Crystal & Space group & System & Theory & Remark & Result \\
\hline
NiSiSe₃ & C2/m, monoclinic & temp. 300 K & r2SCAN+rVV10 & - & lattice thermal conductivity 9.4 W/(m·K); isotope-pure lattice thermal conductivity (LTC) 10 W/(m·K); lattice thermal conductivity of a polycrystal with 100 nm grains 6.3 W/(m·K); lattice thermal diffusivity 5.7 mm²/s; constant-volume heat capacity 1.64 MJ/(m³ K); anharmonic phonon line width in % of frequency (heat-capacity-weighted average) 0.81 \\
Ta₂V₃Si & P6₃/mmc, hexagonal & - & r2SCAN meta-GGA & - & dω_max/dP 3.4 cm-1/GPa; mode gamma of the highest-energy phonon 1.59; lowest Grüneisen parameter among modes from 50 cm-1 upward 0.94; bulk modulus 203 GPa \\
scheelite lutetium orthovanadate & - & - & r2SCAN meta-GGA & - & dimensionless Fröhlich coupling strength for electrons 3.48; conduction-band polaron binding energy 231 meV; e⁻ polaron eff. mass 5.5 m_0; Frohlich coupling strength for holes 3.87; polaronic binding energy of a hole 258 meV; polaron effective mass m_p* (holes) 9.7 m_0 \\
strontium diphosphate & Pnma, orthorhombic & p-type carriers & HSE06+SOC & - & maximum PF/τ at 300 K 7.7 ×10¹⁰ W/(m K² s); maximum PF/τ at 600 K 12 ×10¹⁰ W/(m K² s); maximum PF/τ at 900 K 15 ×10¹⁰ W/(m K² s) \\
SrZnCoF₆ & P3̄1c, trigonal & - & r2SCAN+U & - & magnetic moment per atom 0.33 μB/atom \\
BaSe & Pm-3m & at 300 K & r2SCAN+rVV10 & - & frequency at 50% cumulative lattice thermal conductivity for 100 nm grains 53 1/cm; frequency at 90% cumulative lattice thermal conductivity for 100 nm grains 103 1/cm \\
Mg₆Sn₂Si & Immm, orthorhombic & - & r2SCAN meta-GGA & - & average phonon frequency of the Mg atoms 202 1/cm; average phonon frequency of the Sn atoms 112 1/cm; average phonon frequency of the Si atoms 234 1/cm \\
BaAgBi & P63/mmc & - & r2SCAN+rVV10 & may be too low, without LO-TO splitting & upper limit of the phonon spectrum 137 1/cm \\
SrCa4Se5 & C2/m & electrons & HSE06+SOC & - & thermopower S with 1e+18 carriers/cm³ at 300 K -487 μV/K; thermopower S with 1e+19 carriers/cm³ at 300 K -292 μV/K; thermopower S with 1e+20 carriers/cm³ at 300 K -119 μV/K; thermopower S with 1e+21 carriers/cm³ at 300 K -29 μV/K \\
β-molybdenum digermanide & - & - & r2SCAN meta-GGA & - & average phonon frequency of the Mo atoms 195 1/cm; average phonon frequency of the Ge atoms 185 1/cm \\
CuCNH₂S₂ & P2₁2₁2₁, orthorhombic & - & r2SCAN meta-GGA & signs depend on the cell's orientation & r41 (ionic) 1.14 pm/V; r52 (ionic) 0.66 pm/V; r63 (ionic) 0.21 pm/V \\
Mn₂InTaO₆ & R3, rhombohedral & temp. 600 K & r2SCAN+U & - & lattice thermal conductivity along the a axis 2.9 W/(m·K); lattice contribution to the b-axis thermal conductivity 2.9 W/(m·K); κ_ph ∥ c 2.8 W/(m·K) \\
CaZn2P2 & P-3m1 & holes & HSE06+SOC & - & thermopower S with 1e+18 carriers/cm³ at 900 K 624 μV/K; thermopower S with 1e+19 carriers/cm³ at 900 K 427 μV/K; thermopower S with 1e+20 carriers/cm³ at 900 K 239 μV/K; thermopower S with 1e+21 carriers/cm³ at 900 K 88 μV/K \\
Cs₂ZnRu(CN)₆ & Fm3̄m, cubic & - & r2SCAN meta-GGA & has imaginary modes & ion-clamped dielectric constant 2.95; optical index n 1.72; linear birefringence 0.000; reflectance R (hν < E_g) 0.070; electronic part of the polarisability (α_el) 28.0 Å³ per formula unit; ω_LO,max 2154 1/cm \\
Eu₂H₃Br & P3̄m1, trigonal & - & HSE06 hybrid DFT & - & ion-clamped dielectric constant 5.02; optical index n 2.24; linear birefringence 0.169; reflectance R (hν < E_g) 0.147; electronic part of the polarisability (α_el) 13.8 Å³ per formula unit \\
bismuth copper oxysulfide & P4/nmm, tetragonal & conduction-band electrons & r2SCAN+SOC & The undoped crystal's own electrons and holes change the coefficient by 10 μV/K or more up to 10¹⁹ per cm³ at 600 K and up to 10¹⁹ at 900 K, and the second set's often at heavier doping and lower temperature too. Those values hang on the gap, and on giving electrons and holes the same relaxation time. r2SCAN usually makes a gap too narrow. HSE06 gives these bands a gap of 0.97 eV & thermopower S with 1e+18 carriers/cm³ at 300 K -324 μV/K; thermopower S with 1e+19 carriers/cm³ at 300 K -148 μV/K; thermopower S with 1e+20 carriers/cm³ at 300 K -66 μV/K \\